Q: What does r2SCAN+rVV10 on rescaled r2SCAN geometries give for interstitial F (F_i) in Rh [Fm-3m, cubic] (1 bar F2 atmosphere, in the absence of compound formation) (remark: not checked against measurements)?
A: The base-10 logarithm of the solid solubility of fluorine at 100 °C in atoms per matrix atom is -37.6, the base-10 logarithm of the solid solubility of fluorine at 400 °C in atoms per matrix atom is -22.8 and the base-10 logarithm of the solid solubility of fluorine at 800 °C in atoms per matrix atom is -15.9.

Task: estimate the r²SCAN result for interstitial F (F_i) in AlRh [Pm-3m, cubic] (HF/H2 atmosphere at 1 bar per gas, in the absence of compound formation) (remark: not checked against measurements).
Answer: base-10 logarithm of the solid solubility of fluorine at 100 °C in atoms per matrix atom -53.4, base-10 logarithm of the solid solubility of fluorine at 400 °C in atoms per matrix atom -31.6 and base-10 logarithm of the solid solubility of fluorine at 800 °C in atoms per matrix atom -21.4